CuBrCl (space group No. 8) by r2SCAN+rVV10 => calculated direct band gap 0.95 eV